First-principles data

Crystal, Theory, Total net Bader charge summed over the adsorbate atoms [e], "Work-function difference between the surface with and without the adsorbate, one adsorbate per 1.35 nm² [eV]", top harmonic vibrational frequency of the adsorbed species [cm-1]
BNB(ads) on Ru(10-15), rev-vdW-DF2, -0.53, 0.07, 1158